At the r²SCAN level, diamond-cubic Ge(111) surface in No. 227 (19.5 Å film, hydrogen-capped) shows an electron affinity of 3.8 eV.

At the r2SCAN+D3(BJ) level, a thin film exposing the (101̄0) face of SiO₂ (about 7 Å thick) shows an electron affinity of 4.9 eV.

According to HSE06@PBE, the (11-20) surface of Mg2SSe in R3m (8.3 Å film) has an electron affinity of 3.1 eV.

At the SCAN level, a sheet of In2SeS in R3m (4 layers) (remark: doubtful) shows an electron affinity of 4.5 eV.

At the PBEsol level, rock-salt YN(110) surface (3.5 Å film) shows an electron affinity of 1.9 eV.

At the PBEsol level, In₂AlAs₃(010) surface in No. 9 (19.2 Å film) shows an electron affinity of 4.3 eV.

At the PBE level, the (100) surface of CdZn2S2Se in Imm2 (4.0 Å film) shows an electron affinity of 3.5 eV.

According to rSCAN, a sheet of MoSeTe in R3m (3 layers) (remark: doubtful) has an electron affinity of 5.4 eV.